DFT results

According to PBEsol, the band of the O-H stretch of weakly hydrogen-bonded OH bonded to Si (the lower in wavenumber of 2 such; 2 modes per cell) at the reacting site before the step O-H* + SiMe2(NMe2)2 → O-SiMe(NMe2)2* + CH4 on α-cristobalite SiO2(101) with 4.9 single silanols per nm² (1.6 nm² cell) has an average length of the bonds undergoing the stretching vibration of 0.985 Å.